{"formula": "Cu2HgSnTe3S", "sg": "Cm, monoclinic", "xc": "DFT-r2SCAN", "lowest frequency by r2SCAN among the optical phonons at the zone's centre and the waves that double the cell [cm⁻¹]": 26}